| Compound | Case | Theory | Remark | C_Q(⁷¹Ga) [MHz] | Quadrupolar asymmetry parameter η_Q |
|---|---|---|---|---|---|
| a-In–Ga–Zn–O with cation ratio In:Ga:Zn = 1:1:2 | Ga atom (bonded to 4 O; 3.72 Å from the defect) at an O vacancy holding one H (charge -1; as H on metal; the missing O was bonded to 1 In and 2 Zn; nearest metals Zn at 1.9 Å, Zn at 2.3 Å, Zn at 2.9 Å, In at 2.9 Å and Zn at 3.3 Å) | DFT-r2SCAN | such values missed their lab check; a learned potential made the glass; it may ionize in a larger cell; metals trap two of the electrons, and in HSE06 such forms are almost never as stable as charge +1; includes a lasting rearrangement of the glass | 15.4 | 0.39 |